First-principles data

Compound & Case & Theory & Remark & Result \\
\hline
gaseous CCl2Br2 & name: dibromodichloromethane & CCSD(T)//ωB97X-D3(BJ) & not checked against measurements & E(neutral) − E(anion) with both at the neutral equilibrium geometry 0.31 eV; adiabatic electron affinity 1.42 eV \\
gaseous GaI2 & name: gallium diiodide & ωB97M-V//ωB97X-D3(BJ) & not checked against measurements; probably a little low, as the bonds to iodine come out too short & E(neutral) − E(anion) with both at the neutral equilibrium geometry 2.47 eV; E(neutral) − E(anion) at the anion's equilibrium geometry 3.52 eV \\
gaseous TaCl4I & name: tetrachloroiodotantalum & PBE0-D3(BJ)//ωB97X-D3(BJ) & not checked against measurements; probably a little low, as the bonds to iodine come out too short & E(neutral) − E(anion) with both at the neutral equilibrium geometry 2.36 eV; E(neutral) − E(anion) at the anion's equilibrium geometry 2.89 eV \\
gaseous TiFCl2 & name: dichlorofluorotitanium & CCSD(T)//ωB97X-D3(BJ) & not checked against measurements & E(neutral) − E(anion) with both at the neutral equilibrium geometry 1.34 eV; adiabatic electron affinity 1.68 eV; E(neutral) − E(anion) at the anion's equilibrium geometry 2.17 eV \\
gaseous NiCp2 & name: bis(cyclopentadienyl)nickel & B2GP-PLYP-D3(BJ)//ωB97X-D3(BJ) & not checked against measurements & E(neutral) − E(anion) with both at the neutral equilibrium geometry 0.64 eV; adiabatic electron affinity including structural rearrangement of the anion 1.23 eV; vertical photodetachment energy of the anion in its rearranged form 2.18 eV \\
gaseous Ti(OEt)2 & name: diethoxotitanium & B2GP-PLYP-D3(BJ)//ωB97X-D3(BJ) & not checked against measurements; spin-contaminated & E(neutral) − E(anion) with both at the neutral equilibrium geometry 0.32 eV; adiabatic electron affinity 0.41 eV; E(neutral) − E(anion) at the anion's equilibrium geometry 0.42 eV \\
gaseous SnBrI & name: bromoiodotin & CCSD(T)//ωB97X-D3(BJ) & not checked against measurements; probably a little low, as the bonds to iodine come out too short & E(neutral) − E(anion) with both at the neutral equilibrium geometry 1.56 eV; E(neutral) − E(anion) at the anion's equilibrium geometry 1.87 eV \\
gaseous CoCp & name: (cyclopentadienyl)cobalt & ωB97M-V//ωB97X-D3(BJ) & not checked against measurements & E(neutral) − E(anion) with both at the neutral equilibrium geometry 0.55 eV \\
gaseous W(CO)4(N2) & name: tetracarbonyl(dinitrogen)tungsten & ωB97M-V//ωB97X-D3(BJ) & not checked against measurements & E(neutral) − E(anion) with both at the neutral equilibrium geometry 1.68 eV; adiabatic electron affinity 1.87 eV; E(neutral) − E(anion) at the anion's equilibrium geometry 2.04 eV \\
gaseous NiOI & name: iodooxonickel & B2GP-PLYP-D3(BJ)//ωB97X-D3(BJ) & not checked against measurements; probably a little low, as the bonds to iodine come out too short & E(neutral) − E(anion) with both at the neutral equilibrium geometry 3.75 eV; E(neutral) − E(anion) at the anion's equilibrium geometry 3.79 eV \\
gaseous SiBr4 & name: silicon tetrabromide & ωB97M-V//ωB97X-D3(BJ) & not checked against measurements & E(neutral) − E(anion) with both at the neutral equilibrium geometry 0.01 eV; adiabatic electron affinity 1.19 eV; E(neutral) − E(anion) at the anion's equilibrium geometry 2.90 eV \\
gaseous CrO2Cl & name: chlorodioxochromium & CCSD(T)//ωB97X-D3(BJ) & not checked against measurements; spin-contaminated & E(neutral) − E(anion) with both at the neutral equilibrium geometry 2.97 eV; adiabatic electron affinity 3.45 eV \\
gaseous CoH(CO)3 & name: tricarbonylhydridocobalt & PBE0-D3(BJ)//ωB97X-D3(BJ) & not checked against measurements & E(neutral) − E(anion) with both at the neutral equilibrium geometry 1.16 eV \\
gaseous PtBr(CO) & name: bromo(carbonyl)platinum & PBE0-D3(BJ)//ωB97X-D3(BJ) & not checked against measurements; includes a large, rough spin-orbit shift & E(neutral) − E(anion) with both at the neutral equilibrium geometry 3.30 eV; adiabatic electron affinity 3.50 eV \\
gaseous IrI2 & name: iridium diiodide & B2GP-PLYP-D3(BJ)//ωB97X-D3(BJ) & not checked against measurements; probably a little low, as the bonds to iodine come out too short & E(neutral) − E(anion) with both at the neutral equilibrium geometry 3.14 eV; E(neutral) − E(anion) at the anion's equilibrium geometry 3.32 eV \\
gaseous RuO2(OH)2 & name: dihydroxodioxoruthenium & ωB97M-V//ωB97X-D3(BJ) & not checked against measurements; unsure, as CCSD(T) disagrees & E(neutral) − E(anion) with both at the neutral equilibrium geometry 2.20 eV; E(neutral) − E(anion) at the anion's equilibrium geometry 3.00 eV \\
gaseous MnH2 & name: manganese dihydride & CCSD(T)//ωB97X-D3(BJ) & not checked against measurements; spin-contaminated & E(neutral) − E(anion) with both at the neutral equilibrium geometry 0.27 eV; adiabatic electron affinity 0.28 eV; E(neutral) − E(anion) at the anion's equilibrium geometry 0.27 eV \\
gaseous PtMe & name: methylplatinum & B2GP-PLYP-D3(BJ)//ωB97X-D3(BJ) & not checked against measurements; includes a large, rough spin-orbit shift & E(neutral) − E(anion) with both at the neutral equilibrium geometry 1.54 eV; adiabatic electron affinity 1.58 eV; E(neutral) − E(anion) at the anion's equilibrium geometry 1.57 eV \\
gaseous SnF2I & name: difluoroiodotin & B2GP-PLYP-D3(BJ)//ωB97X-D3(BJ) & not checked against measurements; probably a little low, as the bonds to iodine come out too short & E(neutral) − E(anion) with both at the neutral equilibrium geometry 3.35 eV; E(neutral) − E(anion) at the anion's equilibrium geometry 4.26 eV \\
gaseous RuI(CO) & name: carbonyliodoruthenium & ωB97M-V//ωB97X-D3(BJ) & not checked against measurements; a ground state's spin is unsure; probably a little low, as the bonds to iodine come out too short & E(neutral) − E(anion) with both at the neutral equilibrium geometry 2.39 eV \\
gaseous NiF & name: nickel monofluoride & CCSD(T)//ωB97X-D3(BJ) & not checked against measurements; not a one-electron transition, so may not be a spectrum's first strong band & E(neutral) − E(anion) with both at the neutral equilibrium geometry 1.34 eV \\
gaseous CoMe2 & name: dimethylcobalt & CCSD(T)//ωB97X-D3(BJ) & not checked against measurements; spin-contaminated & E(neutral) − E(anion) with both at the neutral equilibrium geometry 1.04 eV \\
gaseous HfBr & name: hafnium monobromide & PBE0-D3(BJ)//ωB97X-D3(BJ) & not checked against measurements & E(neutral) − E(anion) with both at the neutral equilibrium geometry 0.63 eV; adiabatic electron affinity 0.71 eV; E(neutral) − E(anion) at the anion's equilibrium geometry 0.83 eV \\
gaseous Mo(O)H & name: hydridooxomolybdenum & B2GP-PLYP-D3(BJ)//ωB97X-D3(BJ) & not checked against measurements; spin-contaminated & E(neutral) − E(anion) with both at the neutral equilibrium geometry 0.98 eV \\